Relaxed structures from a DFT study of these cases:
- HfCl4 adsorbed on a full inhibitor layer of octylphosphonic acid (bound by OctPO3H2 → PC8H18O3* + ½ H2; 5.7 per nm²) on bare Ru(0001)
- the reaction HfCl4 → HfCl3* + Cl* at a full inhibitor layer of octylphosphonic acid (bound by OctPO3H2 → PC8H18O3* + ½ H2; 5.7 per nm²) on bare Ru(0001)
- the reaction [C8H18O3P]* + HfCl4 → Cl* + [C8H18O3P]HfCl3* at a full inhibitor layer of octylphosphonic acid (bound by OctPO3H2 → PC8H18O3* + ½ H2; 5.7 per nm²) on bare Ru(0001)
- HfCl4 adsorbed on a full inhibitor layer of octylphosphonic acid (bound by OctPO3H2 → PC8H18O3* + ½ H2; 5.7 per nm²), less one molecule per cell, on bare Ru(0001)

They can include metastable forms and reference structures, such as a clean host or a free molecule. Learned potentials proposed many of the starting structures, and made any amorphous part.

A slab (C72H162O27P9Ru100), relaxed in r2SCAN+rVV10 with the first 50 atoms held:
370
Lattice="13.485 0 0 -6.7425 11.6784 0 0 0 35" pbc="T T F"
Ru 0 1.557 6
Ru 2.697 1.557 6
Ru 5.394 1.557 6
Ru 8.091 1.557 6
Ru 10.788 1.557 6
Ru -1.349 3.893 6
Ru 1.348 3.893 6
Ru 4.045 3.893 6
Ru 6.742 3.893 6
Ru 9.439 3.893 6
Ru -2.697 6.229 6
Ru 0 6.229 6
Ru 2.697 6.229 6
Ru 5.394 6.229 6
Ru 8.091 6.229 6
Ru -4.046 8.564 6
Ru -1.349 8.564 6
Ru 1.348 8.564 6
Ru 4.045 8.564 6
Ru 6.742 8.564 6
Ru -5.394 10.9 6
Ru -2.697 10.9 6
Ru 0 10.9 6
Ru 2.697 10.9 6
Ru 5.394 10.9 6
Ru 1.348 0.779 8.126
Ru 4.045 0.779 8.126
Ru 6.742 0.779 8.126
Ru 9.439 0.779 8.126
Ru 12.136 0.779 8.126
Ru 0 3.114 8.126
Ru 2.697 3.114 8.126
Ru 5.394 3.114 8.126
Ru 8.091 3.114 8.126
Ru 10.788 3.114 8.126
Ru -1.349 5.45 8.126
Ru 1.348 5.45 8.126
Ru 4.045 5.45 8.126
Ru 6.742 5.45 8.126
Ru 9.439 5.45 8.126
Ru -2.697 7.786 8.126
Ru 0 7.786 8.126
Ru 2.697 7.786 8.126
Ru 5.394 7.786 8.126
Ru 8.091 7.786 8.126
Ru -4.046 10.121 8.126
Ru -1.349 10.121 8.126
Ru 1.348 10.121 8.126
Ru 4.045 10.121 8.126
Ru 6.742 10.121 8.126
Ru 2.701 1.551 10.233
Ru 8.104 1.555 10.247
Ru -1.354 3.901 10.249
Ru 1.35 3.895 10.23
Ru 4.054 3.901 10.247
Ru -5.395 10.896 10.249
Ru -0.002 10.888 10.246
Ru -0.002 1.554 10.252
Ru 5.395 1.557 10.251
Ru 10.787 1.56 10.262
Ru 6.747 3.898 10.264
Ru 9.439 3.902 10.263
Ru -2.698 6.237 10.28
Ru -0.007 6.23 10.253
Ru 2.704 6.225 10.265
Ru 5.4 6.232 10.282
Ru 8.095 6.233 10.28
Ru -4.045 8.556 10.276
Ru -1.363 8.557 10.273
Ru 1.348 8.558 10.254
Ru 4.054 8.556 10.273
Ru 6.743 8.552 10.268
Ru -2.696 10.897 10.257
Ru 2.703 10.9 10.254
Ru 5.395 10.896 10.253
Ru 2.698 3.107 12.234
Ru 1.363 0.784 12.268
Ru 4.054 0.79 12.285
Ru 6.761 0.772 12.258
Ru 9.447 0.772 12.31
Ru 12.136 0.782 12.294
Ru 0.011 3.13 12.266
Ru 5.393 3.103 12.279
Ru 8.104 3.088 12.274
Ru 10.81 3.138 12.292
Ru 1.326 5.433 12.265
Ru 4.049 5.449 12.308
Ru 6.754 5.445 12.326
Ru -1.345 5.455 12.273
Ru 9.45 5.456 12.333
Ru -0.005 7.781 12.294
Ru 2.696 7.77 12.3
Ru 5.414 7.78 12.343
Ru 8.086 7.783 12.298
Ru -4.047 10.133 12.287
Ru -1.343 10.125 12.288
Ru 1.356 10.103 12.267
Ru 4.06 10.12 12.291
Ru 6.744 10.12 12.275
Ru -2.723 7.788 12.361
O 2.707 3.082 14.279
O 1.463 10.058 14.299
O 6.781 10.226 14.332
O 9.432 0.62 14.419
O 1.389 0.755 14.4
O 4.185 0.827 14.411
O 12.119 0.897 14.407
O 8.116 3.004 14.374
O 11.05 3.262 14.398
O 1.145 5.392 14.357
O 0.12 7.716 14.433
O 3.987 10.128 14.445
O -1.288 10.29 14.362
O 6.737 0.74 14.475
O 0.038 2.99 14.529
O 6.864 5.131 14.543
O 3.949 5.341 14.523
O 9.363 5.293 14.523
H 0.778 2.331 14.639
O 5.225 3.252 14.649
H 5.904 4.031 14.623
O 5.217 8.036 14.641
O -4.18 10.284 14.56
H 7.024 1.653 14.73
H 3.285 6.725 14.743
O 2.59 7.461 14.697
O -3.163 8.062 14.66
H 4.659 8.943 14.655
H -3.971 9.289 14.728
P 2.66 10.837 14.848
P 5.355 0.017 14.904
P 12.105 2.317 14.918
P -5.555 11.017 14.907
P 3.778 3.888 14.952
P 8.198 4.416 14.957
P 1.173 6.765 14.978
H -3.002 5.717 15.466
H -0.627 8.38 15.502
H 6.106 5.739 15.697
O 7.544 7.992 15.779
P 6.089 7.79 15.943
P -2.58 7.738 16.016
O -2.367 6.189 16.116
O -1.223 8.42 16.333
O 5.734 6.332 16.417
C 2.375 10.678 16.622
C 11.989 2.266 16.705
C 3.363 3.629 16.684
H 2.271 3.732 16.677
C 8.182 4.085 16.734
C 0.99 6.478 16.746
H 1.282 10.696 16.693
C -5.888 11.04 16.667
H 6.514 11.204 16.651
C -1.405 11.556 16.695
H 3.539 2.557 16.831
H 8.865 3.234 16.844
H -0.049 6.152 16.848
H 10.925 2.074 16.858
H 7.178 3.678 16.915
H 1.601 5.592 16.936
H 2.664 9.654 16.863
H -0.894 10.617 16.92
H -2.461 11.372 16.923
H 12.504 1.363 17.038
H -5.751 10.014 17.012
H -3.69 9.43 17.148
H 5.271 9.753 17.099
H -1.461 4.387 17.157
H 1.335 1.382 17.287
H 5.474 1.969 17.293
H 4.25 8.335 17.288
C 5.288 8.681 17.288
H 9.386 0.983 17.4
H -4.51 7.908 17.416
C -3.528 8.375 17.399
H 6.961 1.062 17.494
H 7.987 6.088 17.513
H 0.834 8.492 17.532
C 1.472 0.355 17.64
C 5.871 0.993 17.59
C -1.077 3.452 17.57
H 0.017 3.537 17.59
H 3.807 5.519 17.618
C 2.949 11.639 17.646
H 4.044 11.625 17.625
H 2.553 0.204 17.731
C 3.96 4.453 17.811
C 8.5 5.158 17.769
H 9.573 5.367 17.76
C 1.312 7.545 17.786
H 2.393 7.724 17.812
H 5.047 4.326 17.854
C 5.951 8.334 18.622
H -1.775 8.659 18.632
H 6.997 8.662 18.61
H 5.976 7.243 18.733
C -2.796 8.28 18.737
H 13.207 0.285 18.88
H 10.766 3.215 18.921
C 0.806 0.15 18.999
C 5.479 0.683 19.032
C -1.622 3.224 18.978
H -2.711 7.229 19.036
H 1.359 11.293 19.043
C 2.457 11.272 19.039
H 4.382 0.664 19.09
H 2.245 4.147 19.069
C 3.339 4.074 19.147
H -0.238 6.906 19.113
H 6.977 4.602 19.174
C 8.07 4.701 19.158
C 0.84 7.095 19.163
H 2.729 10.232 19.242
H 12.144 2.213 19.301
H -5.807 10.778 19.289
H -0.945 11.335 19.27
H 3.547 3.018 19.366
H 8.463 3.693 19.353
H 1.302 6.13 19.407
H -3.537 10.127 19.545
H 5.208 10.032 19.724
H -1.526 5.216 19.812
H 4.196 8.602 19.823
C 5.24 8.939 19.821
C -3.501 9.068 19.832
H 1.106 2.085 19.915
H 5.715 2.654 19.881
H -4.544 8.737 19.914
H 9.448 1.518 19.991
C 1.288 1.027 20.141
C 6.005 1.621 20.107
H 7.102 1.609 20.114
C -1.199 4.2 20.065
H -0.103 4.241 20.129
H 3.583 5.993 20.09
H 8.154 6.648 20.072
H 0.633 9.04 20.073
H 10.817 0.442 20.182
C 9.719 0.468 20.169
H 2.375 0.921 20.258
C 3.819 4.94 20.301
C 8.506 5.63 20.281
H 9.602 5.684 20.307
C 1.121 8.079 20.289
H 2.196 8.293 20.337
H 4.914 4.887 20.37
C 5.885 8.566 21.148
H 6.937 8.884 21.142
H -1.783 9.274 21.112
C -2.825 8.934 21.188
H 13 0.759 21.326
H 10.613 3.774 21.346
H 5.899 7.472 21.251
C 0.601 0.645 21.446
H 4.37 1.258 21.448
C -1.776 3.785 21.414
H 8.088 0.04 21.503
C 9.186 0.017 21.521
C 5.469 1.224 21.477
H -2.781 7.871 21.462
H -1.485 2.746 21.615
C 3.207 4.535 21.633
H 2.112 4.569 21.552
H 6.891 5.172 21.622
C 7.989 5.184 21.641
H -0.42 7.347 21.588
C 0.653 7.559 21.639
H -5.975 11.255 21.633
H 5.725 0.172 21.672
H 2.712 10.644 21.672
H 3.454 3.486 21.841
H 8.293 4.144 21.823
H 1.137 6.594 21.839
H -3.546 10.773 22.043
H 5.151 10.273 22.229
C 5.178 9.182 22.345
H -4.581 9.387 22.341
C -3.531 9.704 22.294
H -1.678 5.683 22.44
H 4.131 8.852 22.35
H 0.859 2.504 22.511
H 5.707 3.131 22.455
H 9.424 1.891 22.565
C 5.957 2.078 22.638
C -1.357 4.645 22.597
H 3.391 6.45 22.603
H 8.166 7.096 22.617
H 0.445 9.472 22.614
C 9.686 0.833 22.702
H 10.784 0.801 22.728
C 1.06 1.435 22.661
H 7.052 2.035 22.694
H -0.26 4.68 22.66
H 2.15 1.345 22.764
C 3.656 5.401 22.8
H 9.555 6.049 22.839
C 8.458 6.054 22.799
C 0.922 8.5 22.805
H 4.752 5.378 22.871
H 1.998 8.707 22.873
H -1.848 9.847 23.626
C 5.817 8.836 23.681
H 6.868 9.157 23.674
C -2.893 9.513 23.662
H 12.79 1.06 23.837
H 5.833 7.745 23.809
C 0.392 0.965 23.946
H 4.264 1.709 23.902
C -1.922 4.129 23.914
H 10.468 4.12 23.854
H -2.864 8.441 23.899
C 9.137 0.335 24.032
H 8.041 0.376 24.006
C 5.357 1.637 23.967
H -1.625 3.082 24.042
H 1.961 4.98 24.049
H 5.577 0.573 24.126
C 3.055 4.968 24.13
H 6.805 5.631 24.101
C 7.901 5.601 24.142
H -0.643 7.742 24.053
C 0.429 7.943 24.132
H 2.648 10.954 24.143
H -6.155 11.573 24.077
H 3.327 3.923 24.325
H 8.161 4.547 24.304
H 0.903 6.971 24.31
H -3.688 11.313 24.518
H 5.065 10.56 24.715
H -4.657 9.886 24.822
C -3.624 10.25 24.775
H 4.06 9.135 24.872
C 5.102 9.474 24.864
H 5.639 3.512 25.02
H -1.792 5.98 25.039
H 0.656 2.798 25.073
C -1.479 4.937 25.125
H 3.22 6.888 25.121
H 0.24 9.848 25.15
C 9.654 1.115 25.231
C 0.855 1.728 25.178
H 9.4 2.176 25.151
C 5.856 2.449 25.154
H -0.39 4.936 25.222
H 8.147 7.497 25.162
H 10.744 1.05 25.302
H 1.932 1.61 25.33
H 6.938 2.348 25.269
C 3.5 5.845 25.291
C 8.398 6.443 25.307
C 0.692 8.866 25.312
H 4.587 5.814 25.409
H 9.484 6.373 25.401
H 1.764 9.024 25.459
H 0.352 1.381 26.083
H 5.389 2.127 26.087
H -1.898 4.536 26.051
C -2.962 10.087 26.135
H -1.95 10.499 26.129
H 9.236 0.74 26.167
H 3.054 5.529 26.236
H 0.285 8.46 26.241
C 5.755 9.16 26.202
H 6.785 9.525 26.231
H 7.961 6.124 26.256
H 5.784 8.082 26.38
H -2.885 9.03 26.407
H -3.525 10.594 26.921
H 5.215 9.621 27.031

A slab (C72H162O27P9Ru100), relaxed in r2SCAN+rVV10 with the first 50 atoms held:
370
Lattice="13.485 0 0 -6.7425 11.6784 0 0 0 35" pbc="T T F"
Ru 0 1.557 6
Ru 2.697 1.557 6
Ru 5.394 1.557 6
Ru 8.091 1.557 6
Ru 10.788 1.557 6
Ru -1.349 3.893 6
Ru 1.348 3.893 6
Ru 4.045 3.893 6
Ru 6.742 3.893 6
Ru 9.439 3.893 6
Ru -2.697 6.229 6
Ru 0 6.229 6
Ru 2.697 6.229 6
Ru 5.394 6.229 6
Ru 8.091 6.229 6
Ru -4.046 8.564 6
Ru -1.349 8.564 6
Ru 1.348 8.564 6
Ru 4.045 8.564 6
Ru 6.742 8.564 6
Ru -5.394 10.9 6
Ru -2.697 10.9 6
Ru 0 10.9 6
Ru 2.697 10.9 6
Ru 5.394 10.9 6
Ru 1.348 0.779 8.126
Ru 4.045 0.779 8.126
Ru 6.742 0.779 8.126
Ru 9.439 0.779 8.126
Ru 12.136 0.779 8.126
Ru 0 3.114 8.126
Ru 2.697 3.114 8.126
Ru 5.394 3.114 8.126
Ru 8.091 3.114 8.126
Ru 10.788 3.114 8.126
Ru -1.349 5.45 8.126
Ru 1.348 5.45 8.126
Ru 4.045 5.45 8.126
Ru 6.742 5.45 8.126
Ru 9.439 5.45 8.126
Ru -2.697 7.786 8.126
Ru 0 7.786 8.126
Ru 2.697 7.786 8.126
Ru 5.394 7.786 8.126
Ru 8.091 7.786 8.126
Ru -4.046 10.121 8.126
Ru -1.349 10.121 8.126
Ru 1.348 10.121 8.126
Ru 4.045 10.121 8.126
Ru 6.742 10.121 8.126
Ru 2.7 1.55 10.234
Ru 5.391 1.559 10.247
Ru 8.104 1.556 10.245
Ru -1.353 3.899 10.25
Ru 1.35 3.893 10.231
Ru 4.054 3.902 10.248
Ru -5.397 10.896 10.249
Ru -0.001 10.889 10.248
Ru -0.005 1.552 10.254
Ru 10.783 1.559 10.267
Ru 6.746 3.898 10.261
Ru 9.441 3.904 10.258
Ru -2.695 6.239 10.277
Ru -0.005 6.228 10.253
Ru 2.704 6.225 10.265
Ru 5.399 6.233 10.281
Ru 8.094 6.235 10.278
Ru -4.045 8.556 10.275
Ru -1.361 8.557 10.27
Ru 1.348 8.558 10.256
Ru 4.052 8.558 10.276
Ru 6.742 8.553 10.269
Ru -2.696 10.896 10.255
Ru 2.701 10.899 10.259
Ru 5.393 10.896 10.255
Ru 2.701 3.103 12.235
Ru 1.361 0.782 12.269
Ru 4.059 0.784 12.288
Ru 6.749 0.79 12.251
Ru 9.43 0.771 12.316
Ru 12.123 0.783 12.298
Ru 0.012 3.125 12.27
Ru 5.394 3.104 12.279
Ru 8.116 3.097 12.265
Ru 10.81 3.143 12.291
Ru 1.329 5.428 12.263
Ru 4.05 5.449 12.307
Ru 6.756 5.446 12.325
Ru -1.342 5.453 12.271
Ru 9.455 5.468 12.324
Ru -0.004 7.775 12.294
Ru 2.694 7.768 12.302
Ru 5.414 7.78 12.341
Ru 8.085 7.786 12.297
Ru -4.049 10.134 12.287
Ru -1.34 10.121 12.284
Ru 1.351 10.095 12.272
Ru 4.053 10.125 12.297
Ru 6.741 10.122 12.277
Ru -2.719 7.792 12.359
O 2.723 3.071 14.276
O 8.244 3.055 14.317
O 1.15 5.362 14.35
O 1.439 9.988 14.33
O 6.774 10.23 14.335
O 1.385 0.751 14.404
O 4.239 0.788 14.4
O 6.71 0.835 14.437
O 12.05 0.906 14.413
O 11.065 3.303 14.402
O 0.106 7.673 14.434
O -1.268 10.245 14.352
O 9.238 0.57 14.52
O 0.042 2.954 14.541
O 6.894 5.121 14.531
O 3.956 5.338 14.517
O 9.384 5.376 14.509
O 3.979 10.16 14.463
O -4.181 10.282 14.548
H 0.757 2.26 14.639
O 5.233 3.242 14.614
H 5.936 3.989 14.62
O 5.228 8.027 14.646
H 7.712 0.717 14.653
H 3.278 6.696 14.75
O 2.582 7.435 14.714
O -3.142 8.089 14.673
H 4.704 8.924 14.664
H -3.933 9.287 14.725
P 12.09 2.326 14.925
P 3.799 3.879 14.941
P 8.254 4.441 14.93
P 2.629 10.757 14.897
P -5.551 11.009 14.907
P -1.318 11.662 14.882
P 1.166 6.731 14.98
H -3.005 5.749 15.45
H -0.609 8.374 15.514
H 6.152 5.722 15.671
O 7.559 7.993 15.778
P 6.109 7.771 15.949
P -2.561 7.753 16.029
O -2.363 6.205 16.118
O -1.196 8.422 16.348
O 5.765 6.307 16.398
C 11.969 2.257 16.711
C 3.397 3.611 16.676
H 2.303 3.693 16.672
C 8.236 4.088 16.703
C 0.976 6.428 16.745
C 2.382 10.58 16.673
C -5.878 11.029 16.667
H 6.523 11.19 16.654
C -1.338 11.531 16.674
H 3.594 2.542 16.819
H 8.931 3.247 16.807
H -0.068 6.116 16.841
H 1.292 10.563 16.77
H 10.908 2.044 16.862
H 7.238 3.66 16.869
H 1.574 5.531 16.925
H 2.708 9.569 16.918
H -0.836 10.592 16.918
H -2.398 11.349 16.89
H 12.501 1.359 17.034
H -5.739 10.002 17.012
H 5.277 9.721 17.11
H 5.541 1.949 17.239
H -1.507 4.375 17.177
H -3.66 9.453 17.158
H 1.347 1.372 17.281
H 4.267 8.292 17.295
C 5.301 8.648 17.297
H 9.369 0.908 17.405
H -4.493 7.935 17.422
C -3.508 8.397 17.409
H 7.016 1.042 17.489
H 8.028 6.09 17.485
H 0.849 8.436 17.547
C 1.483 0.345 17.637
C 5.924 0.977 17.563
C -1.114 3.442 17.586
H -0.021 3.539 17.608
H 3.817 5.505 17.612
H 2.564 0.192 17.729
C 8.53 5.157 17.75
C 2.945 11.574 17.675
H 4.039 11.573 17.654
C 3.98 4.441 17.805
H 9.603 5.365 17.766
C 1.312 7.481 17.795
H 2.395 7.641 17.825
H 5.068 4.324 17.853
C 5.963 8.305 18.632
H 7.008 8.637 18.623
H 5.991 7.215 18.746
H -1.76 8.67 18.654
C -2.784 8.295 18.752
H 13.213 0.274 18.868
H 10.731 3.188 18.936
C 0.812 0.143 18.994
H 4.401 0.687 19.038
C 5.499 0.686 19
C -1.658 3.201 18.992
H -2.706 7.243 19.05
H 2.262 4.117 19.053
C 3.356 4.055 19.138
H 6.975 4.622 19.13
C 8.07 4.704 19.13
H -0.253 6.857 19.111
H 1.352 11.25 19.072
C 2.45 11.227 19.073
C 0.827 7.033 19.168
H 12.114 2.189 19.309
H 8.444 3.69 19.33
H 2.719 10.188 19.29
H -5.8 10.772 19.288
H -0.948 11.336 19.253
H 3.572 3.002 19.358
H 1.275 6.063 19.415
H -3.524 10.144 19.559
H 5.211 10.005 19.722
H 5.75 2.66 19.841
H -1.56 5.191 19.83
H 4.201 8.574 19.822
C 5.244 8.913 19.825
C -3.495 9.083 19.844
H 1.097 2.081 19.906
H -4.539 8.756 19.917
H 9.444 1.482 20.006
H 8.169 6.649 20.047
C 1.282 1.025 20.137
C 6.021 1.624 20.078
H 7.117 1.596 20.103
C -1.236 4.174 20.082
H -0.14 4.212 20.148
H 3.581 5.977 20.081
H 0.641 8.983 20.068
C 9.707 0.433 20.197
H 10.804 0.4 20.222
H 2.368 0.923 20.261
C 3.819 4.925 20.296
C 8.506 5.626 20.259
H 9.602 5.668 20.293
C 1.112 8.016 20.293
H 4.913 4.875 20.377
H 2.19 8.213 20.351
H -1.788 9.28 21.14
C 5.881 8.548 21.157
C -2.832 8.946 21.207
H 6.931 8.87 21.157
H 12.985 0.754 21.309
H 5.897 7.455 21.266
C 0.586 0.642 21.436
C 5.457 1.243 21.441
H 4.361 1.291 21.395
C -1.815 3.759 21.43
H 10.574 3.759 21.364
H 8.059 0.029 21.518
H 2.098 4.549 21.528
H -2.798 7.883 21.483
C 2.414 11.673 21.546
H 5.696 0.189 21.646
H -1.534 2.717 21.627
C 3.193 4.521 21.622
H 6.877 5.193 21.592
C 7.975 5.189 21.616
H -0.454 7.312 21.575
C 0.621 7.511 21.641
H -5.989 11.252 21.624
H 2.671 10.62 21.706
H 3.443 3.474 21.838
H 8.261 4.144 21.799
H 1.09 6.542 21.853
H -3.548 10.793 22.048
H 5.142 10.26 22.229
H 4.115 8.842 22.34
C 5.163 9.168 22.346
H -4.597 9.416 22.338
C -3.544 9.725 22.303
H 5.707 3.151 22.412
H 0.831 2.5 22.507
H -1.698 5.652 22.462
H 9.404 1.872 22.583
C 5.94 2.096 22.604
C -1.387 4.611 22.615
H 3.361 6.44 22.586
H 8.179 7.099 22.589
H 0.423 9.433 22.598
C 9.654 0.812 22.728
C 1.034 1.431 22.655
H 7.033 2.039 22.677
H -0.29 4.636 22.675
H 10.751 0.769 22.765
H 2.124 1.345 22.764
C 3.622 5.392 22.792
H 9.551 6.03 22.815
C 8.454 6.052 22.773
C 0.886 8.457 22.802
H 4.718 5.369 22.882
H 1.963 8.652 22.883
C 5.788 8.819 23.688
H 6.841 9.133 23.689
C -2.925 9.536 23.68
H -1.872 9.846 23.652
H 12.76 1.048 23.821
H 4.224 1.756 23.845
H 5.797 7.729 23.815
C 0.361 0.954 23.935
C 5.315 1.672 23.927
C -1.956 4.096 23.931
H 10.434 4.105 23.874
H -2.922 8.466 23.93
H 7.992 0.379 24.019
H 1.908 4.979 24.015
H -0.706 7.729 24.034
C 9.087 0.326 24.055
H 5.52 0.606 24.095
H -1.675 3.044 24.052
C 3.001 4.965 24.114
C 7.89 5.614 24.118
H 6.795 5.662 24.079
C 0.369 7.916 24.127
H -6.185 11.562 24.061
H 2.587 10.944 24.175
H 3.267 3.921 24.317
H 8.133 4.557 24.285
H 0.826 6.939 24.318
H -3.686 11.364 24.501
H 5.039 10.546 24.72
H -4.693 9.966 24.815
C -3.65 10.304 24.775
H 4.026 9.126 24.871
C 5.071 9.46 24.867
H 5.603 3.549 24.97
C 5.806 2.485 25.116
H 0.616 2.781 25.074
C -1.498 4.89 25.146
H -1.792 5.939 25.065
H 3.152 6.888 25.105
H 8.168 7.511 25.127
H 0.199 9.832 25.128
C 0.817 1.712 25.173
H 9.356 2.171 25.168
H 6.885 2.372 25.247
H -0.409 4.87 25.242
H 10.69 1.035 25.335
C 9.602 1.109 25.255
H 1.893 1.595 25.33
C 3.429 5.845 25.28
C 8.403 6.454 25.278
C 0.629 8.842 25.305
H 4.514 5.813 25.413
H 9.488 6.367 25.369
H 1.702 8.981 25.469
H 5.322 2.175 26.044
H 0.309 1.359 26.074
H -1.923 4.492 26.07
C -3.011 10.147 26.146
H -1.978 10.505 26.141
H 9.174 0.741 26.19
H 2.968 5.53 26.218
H 7.964 6.149 26.23
H 0.199 8.451 26.229
C 5.719 9.139 26.206
H 6.754 9.491 26.232
H 5.735 8.061 26.384
H -2.993 9.097 26.45
H -3.554 10.708 26.91
H 5.186 9.609 27.035
